DFT results

## rhombohedral MgAl₂B₆ (magnesium aluminum boride) (R-3m)
HSE06 results
remark: doubtful: it includes the strain energy of another functional's geometry
ΔE_mix vs. P6/mmm AlB₂ and P6/mmm MgB₂: -43.74 meV per atom